DFT results

With r²SCAN, we obtain for ScRu2Cu3Zn4 (space group P4/mmm) a G of 49 GPa and an elastic modulus of 131 GPa.